Computed values

Formula	Symmetry	System	Functional	Seebeck coefficient at 600 K and a carrier concentration of 1e+18 cm⁻³ [μV/K]	Seebeck coefficient at 600 K and a carrier concentration of 1e+19 cm⁻³ [μV/K]	Seebeck coefficient at 600 K and a carrier concentration of 1e+20 cm⁻³ [μV/K]	Seebeck coefficient at 600 K and a carrier concentration of 1e+21 cm⁻³ [μV/K]
AgBi2Se3Cl	P21/m, monoclinic	electrons	HSE06+SOC	-531	-340	-182	-54